product-side complex in the gas-phase protolytic ligand exchange GeCl₂(NH₂)₂ + NH₃ → GeCl(NH₂)₃ + HCl, singlet
functional: ωB97X-D3(BJ)
S − ΣS(free reactants) at 298 K, 1 bar: -144.2 J/(mol K)
Hirshfeld charge of the first reactant fragment: -0.09 e

initially bare Ir(100), after adsorbing 10.2 Br per nm², removal of one surface atom as IrBr(g), 1.18 nm² cell
functional: RPBE//r2SCAN+rVV10
remark: not checked against measurements; an upper bound
removal energy at the easiest site found, with any ligands taken from the surface: 4.76 eV

CH₃C(CH₂)NC(CH₂)NCH(CH₂)CH₂ surface species on NiSi(010) with Ni and Si in the outermost layer (axis lengths b < a < c)
functional: rev-vdW-DF2
d_min(C–Si), adsorbate C to surface Si: 1.92 Å
d_min(N–Si), adsorbate N to surface Si: 1.81 Å
d_min(C–Ni), adsorbate C to surface Ni: 2.02 Å
maximum C–C bond distance in the adsorbate: 1.54 Å
longest C-N bond length in the adsorbate: 1.49 Å

one adsorbed Ir atom on a (111)-oriented Pt substrate compressed by 3% along both in-plane directions
functional: r2SCAN+rVV10
distance to the closest Pt atom at the transition state for the easiest surface hop: 2.46 Å
hTS of the easiest hop (zero at the clean surface's outermost atom): 1.91 Å
Bader charge at the saddle point of the lowest-barrier hop: 0.17 e
magnitude of the adatom's Hirshfeld magnetic moment (spin only) at the easiest hop's transition state: 1.56 Bohr magnetons

In-Zn-O in the amorphous phase (In:Zn at. ratio 1:1), H atom (of a hydroxyl; nearest O at 0.978 and 2.05 Å; its O has In at 2.26 Å (which has 5 O), In at 2.27 Å (6 O), In at 2.37 Å (6 O)) at interstitial H (charge +1; as a hydroxyl; nearest metals In at 2.6 Å, In at 2.7 Å, In at 2.7 Å, In at 2.8 Å and In at 2.9 Å)
functional: HSE06 on r2SCAN geometries
remark: such values missed their lab check, which had only other elements; a learned potential made the glass
²H quadrupolar coupling constant (C_Q): 0.261 MHz
ηQ: 0.03

the reaction SiCl* → Cl* + Si* on Si-terminated TaSi2(10-12) precovered with 11.8 Si per nm², 1.53 nm² cell
functional: harmonic transition-state theory on r2SCAN+rVV10//rev-vdW-DF2
remark: the same calculation in rev-vdW-DF2 missed its lab check on clean surfaces' barriers; the surface itself rearranges; the layer rearranges into a higher form than its reference, and a lower one may exist
log10 of the forward rate coefficient in s⁻¹ at 200 °C: 3.9
log10 of the forward rate coefficient in s⁻¹ at 300 °C: 5.4
log10 of the forward rate coefficient in s⁻¹ at 400 °C: 6.5
lg(k_rev/s⁻¹) at 300 °C, site-normalised, unit coverages: 2.9

Ti₂AlC in P6₃/mmc, #194, P bound to the Al vacancy, P next to 6 Ti and 6 Al
functional: r²SCAN
q_Bader(P): -1.58 e
QTAIM atomic basin volume of P: 25.9 Å^3

AbA AbA-stacked bilayer of WSSe (Se-W-S from the bottom) over WSSe (S-W-Se from the bottom), at -4% biaxial strain, sites lettered from the bottom, anions in capitals
functional: r2SCAN+rVV10
remark: not checked against measurements
E − E(AbA BcB): 54.55 meV per unit cell
interlayer distance between facing atomic planes: 3.869 Å